bcc Fe, ε = -2.4% along [111], all other strain components zero / TPSS / magnetic moment per atom 2.19 μ_B/atom; vs expt.: unstrained Fe (bcc, Im-3m): saturation moment per atom = 2.2 μB
Br1 Er1 Se1 in Pmmn, in the ErSeI lattice / rVV10 / magnetic moment per atom 0.99 μ_B/atom
uranium iridium silicide UIrSi in Pnma / HSE06 hybrid DFT / magnetic moment per atom 0.68 μ_B/atom
platinum nickel fluoride PtNiF2 in R-3m, +3.6% biaxial (0001) strain at constant perpendicular cell length / r2SCAN+rVV10 / magnetic moment per atom 0.50 μ_B/atom
intermetallic Fe5Pt4Ni in P4/mmm, uniaxially strained by +0.75% along [001] / r2SCAN meta-GGA / magnetic moment per atom 1.77 μ_B/atom
HfCrNi6 in Pmm2 / DFT (PBEsol) / magnetic moment per atom 0.00 μ_B/atom
RuNiF6 in R-3 / DFT (PBEsol) / magnetic moment per atom 0.50 μ_B/atom
intermetallic VIrCoNi in Pmmm / DFT-LDA / magnetic moment per atom 0.16 μ_B/atom